Formula; Space group; Case; Theory; Result
Sc6CuTe2; P-62m; -; DFT (PBEsol); bulk modulus 79 GPa
La2PtAl; R3m; Ga atom occupying an Al lattice site (Ga_Al), 1 in every 8 substituted; DFT (PBEsol); substitution energy -0.22 eV
ordered Ga1.5Al0.5NP; Amm2; neutral P on the Al site (P_Al), supercell size: 32 atoms; r2SCAN meta-GGA; largest shift of a host atom 0.496 Å
NbWIr3Co3; Amm2; Ni atom occupying a Co lattice site (Ni_Co) (site 2 of 2), 1 in every 12 substituted; r2SCAN meta-GGA; "density of states within about 0.4 eV of the Fermi level 0.505 states/eV per atom; spin polarisation near the Fermi level -14.55 %; net spin moment of the cell 10.94 μB; largest spin moment on one atom 1.397 μB"
Sc4Pd2Al; R-3m; -; PBEsol+DMFT; "largest lasting moment of a d shell in the paramagnet 0.000 μB; largest instantaneous moment of a d shell 0.790 μB; mass enhancement of the quasiparticles 1.003"
Zr3W3Al2C4; P3m1; neutral W on the Zr site (W_Zr) (site 3 of 3), supercell size: 48 atoms; DFT (PBEsol); density of states within about 0.4 eV of the Fermi level 0.423 states/eV per atom
V4AuC2S; P-6m2; (11-20) surface, 7.5 Å film; r2SCAN+D3(BJ)-ATM; work function 4.34 eV
YPd3Au4; I4/mmm; (100) surface, film 8.1 angstroms in thickness; r2SCAN meta-GGA; "mean distance to the nearest neighbour 2.809 Å; distance between the film's outermost nuclei 6.380 Å; shortest distance between two atoms 2.763 Å"
ordered Hg0.8Zn0.2Se0.8Te0.2; Imm2; (100) surface, film 8.6 angstroms in thickness; DFT (PBEsol); ionization potential 5.26 eV
indium vanadate-V; -; Cu atom occupying a vanadium lattice site (Cu_V), 1 in every 4 substituted; PBE0; calculated gap between filled and empty levels 2.210 eV
TaNiSi; R-3m; (10-11) surface, film 9.9 angstroms in thickness; MS-PBEl; work function 4.61 eV
ordered PtSe1.5Te0.5; Pm; Bi atom occupying a Te lattice site (Bi_Te), 1 in every 4 substituted; r2SCAN+D3(BJ); "lattice constant a 5.169 Å; lattice constant b 3.827 Å; lattice constant c 6.624 Å; mean distance from the doped site to its 3 nearest neighbours 2.739 Å; change in volume per atom 0.223 %"